[PBEsol] zinc-blende BeSe, (001) plane strained biaxially by +1%: static k value = 7.8
[r²SCAN+D3(BJ)-ATM] alpha-Li2O, (110) in-plane biaxial strain of +2.4%, no out-of-plane cell relaxation: static k value = 7.4; vs observed: unstrained Li2O (Fm-3m): static permittivity = 8.1 (single crystal, 298 K)
[r2SCAN] CaCl2Cs2I2 (space group I4/mmm): static k value = 6.0
[PBEsol] PbBi2SnO6 (space group R3): static k value = 41.8
[PBEsol] CuKNa2O2 (space group I4/mmm): static k value = 10.0
[PBEsol] LiNaO4Rb2Zn2 (space group Cm): static k value = 11.3
[r2SCAN] AlCl6MgTl (space group P312): static k value = 8.4
[PBEsol] Li3BiSe3S (space group Cm) (remark: doubtful): static k value = 15.2
[PBEsol] CdNa2STe (space group Cm): static k value = 11.9
[PBEsol] InScAl6N8 (space group P3m1): static k value = 10.1
[r2SCAN] AlO6Sr2Ta (space group Fm-3m), keeping the Ba2AlTaO6 lattice: static k value = 37.9; vs observed: unstrained AlO6Sr2Ta (Fm-3m): static permittivity = 12
[r²SCAN+D4] CaINSr (space group P63mc): static k value = 13.8
[r2SCAN] Ba2CaPb3S6 (space group C2/m): static k value = 36.5
[r2SCAN] SrClBr (space group R-3m), +0.5% biaxial strain in the (11-20) plane: static k value = 7.8
[PBEsol] O6Pd2Ti (space group P-31m) (remark: doubtful): static k value = 38.1
[r2SCAN] F6GeSr (space group Fm-3m), (111) plane strained biaxially by -2.4%: static k value = 4.2